DFT results

Al2CuNi3 [#65], neutral vacancy on the nickel sublattice (next to 6 Al, 2 Cu and 4 Ni), 36-atom host supercell
functional: DFT-HSE06
D(E) averaged from about 0.4 eV below to about 0.4 eV above E_F: 0.302 states/eV per atom